Computed values

Calculations on orthorhombic ordered Cd0.5Zn0.5S0.75Se0.25 [#25] with TASK yield an average electron effective mass of 0.21 mₑ.
With PET-OMat-S (machine-learned potential), we obtain for monoclinic niobium diphosphide [#12] (+1.2% [010] uniaxial strain) (remark: without LO-TO splitting) a highest Γ-point phonon frequency of 392 1/cm.
Calculations on In3Ga2AlSb6 [C222] with r2SCAN+D3(BJ)-ATM yield an orientationally averaged effective hole mass (harmonic average) of 0.068 mₑ.
Calculations on tetragonal ordered W0.375Mo0.625 [#115] with PBEsol yield a bulk modulus B of 298 GPa.
With PBEsol, we obtain for monoclinic CuKC2 [#12] (remark: doubtful: it relaxed to a cell whose proportions differ from the given one's by over 8%) an average ε_∞ of 4.047 and a polarization-averaged long-wavelength refractive index of 2.012.
Calculations on rhombohedral ScAsS3 [#161] with r2SCAN+D3(BJ)-ATM yield an average electron effective mass of 1.60 mₑ.
Calculations on cubic RhNa2 [#225] (at p = 4 GPa) with SCAN yield a magnetic moment per atom of 0.30 μB per atom.
With HSE06, we obtain for tetragonal CuCoLa2C [#123] a calculated band gap E_g of 0.00 eV.
With PBEsol, we obtain for orthorhombic InCuSTe [#24] a ΔE_f of -0.33 eV atom⁻¹.
Calculations on orthorhombic Al4NiPdY2 [#38] with PET-OMat-S (machine-learned potential) yield a bulk modulus B of 89 GPa.
With TASK, we obtain for trigonal AlBP2 [#156] a calculated band gap E_g of 1.10 eV.
With PBEsol, we obtain for Ta4AlSi [I422] a density of electronic states g(E) within roughly 0.2 eV on either side of the Fermi level of 0.616 states/eV per atom, a Hill-averaged shear modulus G_H of 120.7 GPa, an aggregate Young's modulus Y (VRH) of 303.6 GPa, an elastic tensor component C11 of 325.9 GPa, an elastic tensor component C12 of 171.1 GPa and an elastic tensor component C13 of 128.1 GPa.